W on Si's site in 4H-SiC [P63mc] (4H polytype, quasi-cubic (k) Si site, charge +1, 1 unpaired electron) was studied in DFT-r2SCAN (remark: rough, as its electronic state depends on the k-points), where its on-site IFC of W (softest axis) equals 23.8 eV/Å², its W self-force constant in the principal direction of intermediate stiffness equals 28.7 eV/Å² and its largest eigenvalue of the on-site force-constant matrix of W equals 39.7 eV/Å².